Computed values

- 4H-SiC (P63mc) with Cd on 1.56% of the C sites (7.6×10²⁰ cm⁻³), periodic array of neutral dopants, site beside 4 Si (hexagonal), at the undoped r2SCAN lattice, site symmetry 3m, no spin-orbit coupling: LAK on r2SCAN geometries (remark: not checked against measurements) calculated mean energy of the second-lowest minority-spin Cd p level in the gap (above the valence band edge) 2.74 eV, calculated bottom of the second-lowest minority-spin Cd p level in the gap (above the valence band edge) 2.49 eV, calculated top of the second-lowest minority-spin Cd p level in the gap (above the valence band edge) 2.95 eV, filling of the second-lowest minority-spin Cd p level in the gap 0.0 %, share on Cd of the second-lowest minority-spin Cd p level in the gap 29 %